Calculated properties

* amorphous oxide of In and Ga in the atomic ratio 3:1, In atom (bonded to 5 O and 1 H; to 6 O without the defect; 2.04 Å from the defect) at interstitial H (charge -1; as H on metal; nearest metals In at 1.8 Å, In at 2.0 Å, Ga at 2.9 Å, In at 3.1 Å and In at 3.3 Å): DFT-r2SCAN (remark: such values missed their lab check, which had only other elements; a learned potential made the glass; usually not the lowest form at this charge) quadrupole coupling C_Q of ¹¹⁵In -260 MHz, field-gradient asymmetry η 0.59
* HiPr-amd adsorbed on Al/Cu-terminated θ-CuAl2(101), HiPr-amd: N,N'-diisopropylacetamidine: rev-vdW-DF2 shortest bond from adsorbate N to surface Al 1.98 Å, longest C-C bond length within the adsorbate 1.54 Å, longest C-N bond length within the adsorbate 1.49 Å